## MgFeO<sub>2</sub> (R-3m), neutral O<sub>i</sub> defect, 28-atom cell, from the pure elements
PBE results
formation energy: 1.54 eV

## ordered Hf<sub>0.5</sub>Zr<sub>0.5</sub>N (P-6m2), neutral Zr<sub>Hf</sub> defect, 36-atom cell, from the pure elements
PBEsol results
remark: doubtful
formation energy: 0.06 eV

## B<sub>2</sub>AlAsSb<sub>2</sub> (P3m1), neutral Sb<sub>As</sub> defect, 24-atom cell, from the pure elements
r²SCAN results
remark: doubtful: it includes the strain energy of another functional's geometry
formation energy: 1.59 eV

## face-centered cubic titanium, neutral V<sub>Ti</sub> defect, 36-atom cell, from the pure elements
MACE-MPA-0 (machine-learned potential) results
formation energy: 2.08 eV
measured: Ti (P63/mmc): vacancy formation energy = 1.27 eV

## RuNiSi<sub>4</sub> (P4/mmm), neutral V<sub>Ni</sub> defect, 24-atom cell, from the pure elements
PBE results
formation energy: 2.38 eV

## Si<sub>5</sub>C<sub>3</sub> (P-43m), neutral C<sub>Si</sub> defect (next to 4 Si), 32-atom cell, Si-rich
WC results
remark: doubtful: it includes the strain energy of another functional's geometry
formation energy: -3.09 eV

## Ti2TaAl5 (P4/mmm), neutral Al-on-Ta antisite, 32-atom cell, from the pure elements
PBE results
remark: doubtful: it includes the strain energy of another functional's geometry
formation energy: -0.09 eV

## Cu2O (Pn-3m), neutral F interstitial, 24-atom cell, O-rich
SevenNet-l3i5 (machine-learned potential) results
formation energy: -1.74 eV

## GeSi2 (P-3m1), neutral Si vacancy (next to 1 Ge and 3 Si), 24-atom cell, Si-rich
SevenNet-0 (machine-learned potential) results
formation energy: 1.08 eV

## WGeSi (Cmcm), neutral V<sub>W</sub> defect, 36-atom cell, from the pure elements
PBE results
remark: doubtful: it includes the strain energy of another functional's geometry
formation energy: 1.66 eV

## Pb<sub>2</sub>TiNbO<sub>6</sub> (P4/mmm), neutral O<sub>i</sub> defect, 30-atom cell, from the pure elements
PBE results
remark: doubtful: it includes the strain energy of another functional's geometry
formation energy: -1.33 eV

## NaSi<sub>2</sub> (P4<sub>1</sub>32), neutral Na<sub>Si</sub> defect, 24-atom cell, Na-rich
AM05 results
remark: doubtful: it includes the strain energy of another functional's geometry
formation energy: 1.41 eV

## ordered InP<sub>0.75</sub>As<sub>0.25</sub> (R3m), neutral V<sub>In</sub> defect (site 3 of 4), under +1% of biaxial strain in the (0001) plane ({111} on the underlying cubic axes), 32-atom cell, from the pure elements
PET-OMat-S (machine-learned potential) results
formation energy: 3.58 eV

## Rh<sub>5</sub>PtB<sub>6</sub> (R32), neutral B<sub>i</sub> defect, 24-atom cell, from the pure elements
PBE results
remark: doubtful: it includes the strain energy of another functional's geometry
formation energy: 3.45 eV

## LiSrN (P4<sub>2</sub>/mmc), neutral N<sub>i</sub> defect, 24-atom cell, from the pure elements
PET-OMat-S (machine-learned potential) results
formation energy: 0.46 eV

## GaAl<sub>2</sub>Sb<sub>3</sub> (P3m1), neutral Sb<sub>Ga</sub> defect, 24-atom cell, from the pure elements
PBE results
remark: doubtful
formation energy: 1.58 eV

## ZrMoN<sub>2</sub> (P-6m2), neutral Mo<sub>Zr</sub> defect, 32-atom cell, from the pure elements
MACE-MPA-0 (machine-learned potential) results
formation energy: 2.14 eV

## antifluorite potassium selenide, neutral V<sub>Se</sub> defect, 24-atom cell, Se-rich
LDA results
formation energy: 3.93 eV

## TiSiC<sub>2</sub> (P3m1), neutral V<sub>Ti</sub> defect (site 1 of 3), 36-atom cell, from the pure elements
PBE results
remark: doubtful: it includes the strain energy of another functional's geometry
formation energy: 7.76 eV

## HfTi2N3 (P-3m1), neutral Ti vacancy (site 3 of 3), 48-atom cell, from the pure elements
PBEsol results
formation energy: 4.03 eV

## ordered Sn<sub>0.25</sub>Ge<sub>0.75</sub> (Cm), neutral V<sub>Ge</sub> defect (site 8 of 9), 24-atom cell, Sn-rich
PET-OMat-S (machine-learned potential) results
formation energy: 2.14 eV

## ZrNb3C4 (R-3m), neutral B interstitial, 32-atom cell, from the pure elements
PBE results
formation energy: 3.14 eV

## InAl<sub>2</sub>As<sub>2</sub>P (P3m1), neutral In<sub>P</sub> defect, 54-atom cell, from the pure elements
r²SCAN results
remark: doubtful
formation energy: 3.34 eV

## MgCd2ZnO4 (Pm), neutral Zn-on-Cd antisite (site 2 of 2), 32-atom cell, from the pure elements
r²SCAN results
formation energy: -0.83 eV

## HfZrO3S (Pmm2), neutral Zr interstitial, 24-atom cell, from the pure elements
r²SCAN results
formation energy: 0.80 eV

## MgSn<sub>2</sub>Br<sub>6</sub> (P-31m), neutral Mg<sub>Sn</sub> defect, 27-atom cell, from the pure elements
PBE results
remark: doubtful: it includes the strain energy of another functional's geometry
formation energy: -2.37 eV

## ordered Hf<sub>0.25</sub>Zr<sub>0.5</sub>Ti<sub>0.25</sub>O<sub>2</sub> (I-42m), neutral Hf<sub>Zr</sub> defect, 24-atom cell, from the pure elements
PBEsol results
remark: doubtful
formation energy: -0.07 eV

## ordered MgAl<sub>0.5</sub>In<sub>0.5</sub>PO<sub>5</sub> (P2<sub>1</sub>), neutral V<sub>O</sub> defect (site 7 of 10), 32-atom cell, from the pure elements
PBEsol results
formation energy: 3.89 eV

## ordered Mg<sub>0.5</sub>Cd<sub>0.25</sub>Zn<sub>0.25</sub>S (R3m), neutral V<sub>S</sub> defect (next to 3 Mg and 1 Zn), 32-atom cell, from the pure elements
PBEsol results
formation energy: 3.90 eV

## Mg2ZrTiS6 (R3), neutral Mg-on-Zr antisite, 40-atom cell, from the pure elements
r²SCAN results
formation energy: 4.34 eV

## NiAs-type SnCu, neutral V<sub>Cu</sub> defect, 32-atom cell, Cu-rich
LDA results
formation energy: 0.56 eV

## TaN (tantalum mononitride) (P-3m1), neutral V<sub>N</sub> defect, 36-atom cell, N-rich
SevenNet-0 (machine-learned potential) results
formation energy: 2.98 eV